Calculations on P on the Sb site in KNaRbSb [F$\bar{4}$3m] (1 out of 8) with PET-OMat-S (machine-learned potential) yield a substitution energy of 0.92 eV. Calculations on Si on the Al site (site 2 of 4) in Al$_7$GaP$_8$ [P$\bar{4}$2m] (1 out of 14) with r2SCAN yield a substitution energy of 2.03 eV. Calculations on Ca on the Y site (next to 1 Sn, 6 Y and 7 Zn) in SnY$_4$Zn$_3$ [R$\bar{3}$m] (1 out of 16) with r2SCAN yield a substitution energy of 0.30 eV. With PET-MAD-S 1.6 (machine-learned potential), we obtain for Sb on the Ge site (site 3 of 5) in CGe$_5$Si$_2$ [Pm] (1 out of 20) a substitution energy of 0.48 eV. Calculations on Pb substituting for Ga (site 4 of 4) in Ga4SeS3 [C2/m] (1 in 24) with HSE06+D3(BJ) (remark: doubtful: it includes the strain energy of another functional's geometry) yield a substitution energy of 2.39 eV. With r2SCAN+D3(BJ)+SOC, we obtain for Al on the Cd site (next to 2 Se and 2 Te) in Cd$_2$MgSeTe$_2$ [Imm2] (1 out of 10) (remark: doubtful: it includes the strain energy of another functional's geometry) a substitution energy of 1.06 eV. Calculations on P on the S site in CdS$_2$Se$_2$Zn$_3$ [P$\bar{4}$m2] (1 out of 8) with PBEsol yield a substitution energy of 2.14 eV. Calculations on Sb on the Si site (next to 8 Mo and 2 Si) in tetragonal pentamolybdenum trisilicide [I4/mcm] (1 out of 18) with HSE06 (remark: doubtful: it includes the strain energy of another functional's geometry) yield a substitution energy of 3.24 eV. Calculations on Pb on the Mg site in MgRhZr [P4/nmm] (1 out of 18) with PET-OMAD-S (machine-learned potential) yield a substitution energy of 0.46 eV. With rVV10, we obtain for Zr on the Ti site in S$_2$Se$_6$Sn$_3$Ti [P3m1] (1 out of 4) a substitution energy of -0.92 eV. Calculations on Na substituting for Li in LiSr3NbO6 [R-3c] (1 in 4) with SevenNet-0 (machine-learned potential) yield a substitution energy of 0.43 eV. With PBEsol, we obtain for Sb on the Mo site in MoN$_3$TaW [P3] (1 out of 6) a substitution energy of 3.56 eV.